First-principles data

crystal & symmetry & theory & remark & energy relative to the composition-weighted average of LaLuO$_3$ and LaScO$_3$ in their P3m1 forms [meV per atom] \\
\hline
La2LuScO6 & P3m1 & GGA-PBEsol & doubtful: the cell and its end members may not have kept one structure & 3.013 \\